First-principles data

Hg3Cd3S5Te (P3m1)
functional: WC
calculated energy band gap: 0.0 eV